Computed values

Formula, Space group, Case, Functional, Theoretical energy band gap [eV], lab value
sodium bromate (NaBrO3), P213, -, DFT-HSE06, 6.35, "optical gap 4.85 eV (single crystal, fundamental absorption, indirect transitions, optical absorption)"
Li14Si3O13, P-1, -, DFT-HSE06, 6.70, -
potassium bromoplatinite (K2PtBr4), P4/mmm, -, DD-r²SCANH with spin-orbit coupling, 4.14, -
ordered Ba0.5Sr0.5B2C2, I422, -, DFT-HSE06, 0.64, -
BaTa2O6, Fm-3m, -, DFT-HSE06, 3.43, BaTa2O6 (orthorhombic): band gap 4.1 eV
calcium wolframate (CaWO4), I41/amd, -, DFT-HSE06, 6.12, -
PtCdCl4, P-42c, -, DFT-HSE06, 2.44, -
Sr8Cs2S9, R-3m, -, DFT-r2SCAN, 1.38, -
LuPbCsF6, Pc, -, DFT-PBE, 4.27, -
Al2Si2O7, P-1, no spin, DFT-r2SCAN, 5.91, -
Ba2Si5Se12, P1, -, DFT-HSE06, 2.47, -
GaNa5O4, P-4m2, -, DFT-HSE06, 3.82, -